r2SCAN meta-GGA gives Pb2YRuO6 (space group C2/m) a magnetic moment of 0.0 μB per atom.
r²SCAN+rVV10 predicts that SrCuAsF (space group P4/nmm) has a magnetic moment of 0.0 μB per atom.
r2SCAN meta-GGA predicts that CaHgTi2O6 (space group R3) has a magnetic moment of 0.0 μB per atom.
r²SCAN+rVV10 predicts that YTe (space group P63/mmc) has a magnetic moment of 0.0 μB per atom.
r²SCAN+D4 gives Ge2SiAs (space group R-3m) a magnetic moment of 0.0 μB per atom.
HSE06 hybrid DFT predicts that Ba4SrO5 (space group I4/m) has a magnetic moment of 0.0 μB per atom.
r²SCAN+U predicts that Cu3CoRh2O6 (space group C2/m) has a magnetic moment of 0.0 μB per atom.
r2SCAN meta-GGA gives NiAs-type PtBi (space group P63/mmc) a magnetic moment of 0.0 μB per atom.
r²SCAN+rVV10 predicts that Rh2Te5 (space group P-1) has a magnetic moment of 0.0 μB per atom.
r2SCAN meta-GGA predicts that ScBO3 (space group R32) has a magnetic moment of 0.0 μB per atom.
GGA-PBEsol gives TiBe2Si2 (space group I4/mmm) a magnetic moment of 0.0 μB per atom.
r2SCAN meta-GGA predicts that Ta4C3 (space group C2/m) has a magnetic moment of 0.0 μB per atom.
HSE06 hybrid DFT gives Ba5Nb2O9 (space group P63/mmc) a magnetic moment of 0.0 μB per atom.
GGA-PBEsol predicts that DyPdAgZn (space group F-43m) (remark: 4f moments left out) has a magnetic moment of 0.0 μB per atom.
r2SCAN meta-GGA gives Cs2ZnTiO4 (space group I-4) a magnetic moment of 0.0 μB per atom.
r2SCAN meta-GGA gives Cs2Sc(HPO3)2Cl (space group P-3m1) a magnetic moment of 0.0 μB per atom.
r2SCAN meta-GGA predicts that CsCo2As2 (space group Amm2) has a magnetic moment of 0.0 μB per atom.
r2SCAN meta-GGA gives MgAlSiP3 (space group C222) a magnetic moment of 0.0 μB per atom.
r2SCAN meta-GGA predicts that YMn2H (space group C2/m) has a magnetic moment of 0.0 μB per atom.
GGA-PBEsol predicts that PmAl2Ge2 (space group P-3m1) (remark: 4f moments left out) has a magnetic moment of 0.0 μB per atom.
r2SCAN meta-GGA gives Th4CHS (space group Imma) a magnetic moment of 0.0 μB per atom.
r²SCAN+U gives Li2CrO3 (space group C2/c) a magnetic moment of 0.0 μB per atom.
r2SCAN meta-GGA gives NiGa12O19 (space group C2/m) a magnetic moment of 0.0 μB per atom.
r2SCAN meta-GGA gives Ta2Nb8O7 (space group P4/mmm) a magnetic moment of 0.0 μB per atom.
r²SCAN+U predicts that CsVO3 (space group Pbcm) has a magnetic moment of 0.0 μB per atom.
r2SCAN meta-GGA predicts that RbBaYSe3 (space group C2/m) has a magnetic moment of 0.0 μB per atom.
r²SCAN+rVV10 predicts that BaPdP2O7 (space group C2/c) has a magnetic moment of 0.0 μB per atom.
r2SCAN meta-GGA predicts that TaB (space group Pnma) has a magnetic moment of 0.0 μB per atom.
HSE06+D3 gives As2Se3 (space group C2/m) a magnetic moment of 0.0 μB per atom.
r²SCAN+U gives SrNiCo2O6 (space group Cmcm) a magnetic moment of 0.0 μB per atom.
r²SCAN+rVV10 gives Pt2HgIn3 (space group Pn-3m) a magnetic moment of 0.0 μB per atom.
r2SCAN meta-GGA predicts that Hf4Te3Se5 (space group Pm) has a magnetic moment of 0.0 μB per atom.